Simulation summary

| crystal | space group | system | theory | calculated E_g [eV] |
|---|---|---|---|---|
| SnGe3C2 | P3m1 | under 7.5 GPa pressure | r2SCAN-L | 0.00 |